| Formula | Space group | Case | Method | Density of states within about 0.4 eV of the Fermi energy [states/eV per atom] | Electron spin polarization in an energy window around E_F [%] | net spin magnetic moment per cell [μ_B] | Largest local magnetic moment (spin contribution) [μ_B] |
|---|---|---|---|---|---|---|---|
| orthorhombic HfV3O8 | Pmmm | indium dopant on a vanadium site (In_V) (site 1 of 3), 1/9 substitution | DFT-HSE06 | 0.032 | 100 | 7 | 0.959 |